First-principles data

r2SCAN+rVV10 gives the ligand transfer Cl* + Hacac → acac* + HCl, which hands acac to the added Co atom (originally bonded to 4 Cl) on CoCl2(10-14) with one added CoCl2 unit (1.49 nm² cell) a length of the newly formed O-Co bond in the product of 1.89 angstrom.